{"compound": "monoclinic hafnia", "system": "Sc incorporated on the Hf sublattice paired with C incorporated on the O sublattice, charge 0, spin 1/2, on the O site with 3 Hf at a mean 2.08 Å, about C1 symmetry, nucleus: O with 4 Hf at 2.11 to 2.27 Å, 2.55 Å from the atom with the most spin", "method": "DD-PBE0 on HSE06 geometries", "isotropic hyperfine parameter a for ¹⁷O [MHz]": -13.2, "uniaxial hyperfine constant b of the oxygen-17 nucleus (A∥ = a + 2b) [MHz]": -4.21, "net unpaired spin inside the atomic Voronoi polyhedron [electrons]": 0.031}
{"compound": "m-zirconium dioxide", "system": "S incorporated on the O sublattice, charge +3, spin 1/2, on the O site with 3 Zr at a mean 2.09 Å, about C1 symmetry, nucleus: O with 4 Zr at 2.07 to 2.30 Å, 2.61 Å from the atom with the most spin", "method": "hybrid DFT (HSE06)", "remark": "this charge is never the stable one", "isotropic hyperfine parameter a for ¹⁷O [MHz]": -4.84, "uniaxial hyperfine constant b of the oxygen-17 nucleus (A∥ = a + 2b) [MHz]": -2.59, "nuclear quadrupole coupling constant of ¹⁷O [MHz]": -1.32, "quadrupolar asymmetry parameter ηQ": 0.44, "net unpaired spin inside the atomic Voronoi polyhedron [electrons]": 0.015, "integrated s spin density inside the atomic PAW sphere [electrons]": 0.001}
{"compound": "alpha-Al2O3", "space_group": "R-3c", "system": "Rh on Al's site, charge -2, spin 1, about C3 symmetry, nucleus: O with 4 Al at 1.84 to 2.00 Å, 4.83 Å from the atom with the most spin, mean of 3 alike", "method": "PBEsol on HSE06 geometries", "isotropic hyperfine parameter a for ¹⁷O [MHz]": -1.93, "uniaxial hyperfine constant b of the oxygen-17 nucleus (A∥ = a + 2b) [MHz]": -0.37, "nuclear quadrupole coupling constant of ¹⁷O [MHz]": 2.84, "net unpaired spin inside the atomic Voronoi polyhedron [electrons]": 0.004}
{"compound": "ordered Hf0.5Zr0.5O2", "space_group": "Pc", "system": "Ta incorporated on the Hf sublattice paired with La incorporated on the Zr sublattice, polar orthorhombic phase, Hf and Zr in alternate (001) planes, charge -1, spin 1/2, about C1 symmetry, nucleus: O with 1 Ta at 2.05 Å, 1 Zr at 2.15 Å and 1 Hf at 2.17 Å, 2.05 Å from the atom with the most spin", "method": "DD-PBE0 on HSE06 geometries", "isotropic hyperfine parameter a for ¹⁷O [MHz]": 3.73, "uniaxial hyperfine constant b of the oxygen-17 nucleus (A∥ = a + 2b) [MHz]": -3.60, "nuclear quadrupole coupling constant of ¹⁷O [MHz]": 2.56, "net unpaired spin inside the atomic Voronoi polyhedron [electrons]": 0.039}